{"compound": "Ti3N2", "space_group": "R3m", "method": "PET-MAD-S 1.6 (machine-learned potential)", "remark": "doubtful: the cell is unstable against strain in DFT", "shear modulus (VRH average) [GPa]": 95.70, "E_Hill [GPa]": 246.0, "C11 [GPa]": 389.1, "C12 [GPa]": 91.06, "C13 [GPa]": 91.14, "C33 [GPa]": 393.7}
{"compound": "L12 FePt3", "space_group": "Pm-3m", "system": "-1.5% uniaxial strain along [110]", "method": "MACE-MPA-0 (machine-learned potential)", "remark": "not the ground state; without LO-TO splitting", "highest optical phonon frequency at Γ [1/cm]": 192}